Computed values

[r²SCAN on HSE06 geometries] alpha-quartz silicon(IV) oxide, As atom occupying a Si lattice site (As_Si), charge 0, spin 1/2, about C2 symmetry, nucleus: O with 1 Si at 1.62 Å and 1 As at 1.82 Å, 1.82 Å from the atom with the most spin, mean of 2 alike (remark: this charge is never the stable one): electric quadrupole interaction constant eQV_zz/h of O-17 = -5.82 MHz, spin-up minus spin-down electron count in the atom's Voronoi cell = 0.231 electrons